Calculated properties

barium scandium gold oxide Ba$_2$ScAuO$_4$ (space group P4/mmm) | DFT-PBEsol | static dielectric constant 21.1
barium magnesium titanium selenide BaMgTiSe$_4$ (space group P4/nbm) | DFT-PBEsol | static dielectric constant 8.2